alpha-TiNBr [Pmmn], sheet, 2 layers / LDA / ionisation energy 6.34 eV
InGa2AlP2N2 [Pm] / PBEsol / volumetric mass density 4.732 g cm⁻³ / mean nearest-neighbour (NN) spacing 2.071 angstrom / a-axis lattice constant 5.789 angstrom / unit-cell parameter b 3.617 angstrom / length of lattice vector c 6.222 angstrom / ∠(a, c) of the conventional cell 90.27 deg
Pt5CdP [P4/mmm] / PBEsol / calculated band-gap energy 0.00 eV
BeNi3Al2 [Cmmm] / MACE-MPA-0 (machine-learned potential) / GH 77.28 GPa / Hill Young's modulus EH 201.9 GPa
Cr, (001) film, about 10 Å thick, with Co for the outermost Cr / PBE / magnetic moment 0.40 μ_B/atom
alpha-cristobalite SiO2 [P4_12_12], (0 0 1)-oriented surface, 6.8 Å thick film / PBE / conduction band minimum below the vacuum level 4.11 eV [lab value: SiO2 (amorphous): electron affinity 0.9 eV (298 K)]
WN [P6_3mc], (10-10)-oriented surface, 10.0 Å thick film / PW91 / density of electronic states g(E) within roughly 0.4 eV on either side of the Fermi level 0.603 states/eV per atom
KAlTe2 [I4/mcm] / PET-OMAD-S (machine-learned potential) / average volume per atom 31.1 Å³/atom
Na2HgO2 [I4/mmm], (1 0 0)-oriented surface, 3.5 Å thick film / HSE06@PBE / conduction band minimum below the vacuum level 1.30 eV
SnSi4C5 [R3m], substitutional nitrogen impurity at the carbon site (site 2 of 5), substituted fraction x = 1/15 / PBE / a-axis lattice constant 3.187 angstrom / length of lattice vector c 39.34 angstrom / average distance from the dopant site to its 4 nearest neighbors 1.957 angstrom / relative variation of the volume per atom -0.614 %
MoSSe [P3m1], neutral selenium-site vacancy (site 4 of 4), 36-atom supercell, referenced to the pure elements / PBE+D3(BJ) / defect formation enthalpy ΔHf 2.83 eV
MnCoGe2 [C2/m] / LDA / density of electronic states g(E) within roughly 0.2 eV on either side of the Fermi level 0.734 states/eV per atom / DOS spin polarization near EF 20.24 % / largest on-site spin moment 0.494 Bohr magnetons